Simulation summary

| compound | space group | theory | result |
|---|---|---|---|
| K2Cd2SeS2 | C2/m | r2SCAN+rVV10 | electrons per atom (filled shells, K 3p) 6.0; band centre from the valence band top (filled shells, K 3p) -13.82 eV; electrons per atom (filled shells, Cd 4d) 10; band centre from the valence band top (filled shells, Cd 4d) -8.39 eV; electrons per atom (filled shells, Se 4p) 5.3; band centre from the valence band top (filled shells, Se 4p) -1.46 eV |
| Sc$_{5}$Bi$_{3}$ | P6$_{3}$/mcm | r2SCAN meta-GGA | electrons per atom (filled shells, Sc 3d) 2.0; band centre from the Fermi level (filled shells, Sc 3d) -1.61 eV; electrons per atom (filled shells, Bi 6s) 1.6; band centre from the Fermi level (filled shells, Bi 6s) -11.79 eV; electrons per atom (filled shells, Bi 6p) 3.9; band centre from the Fermi level (filled shells, Bi 6p) -3.45 eV |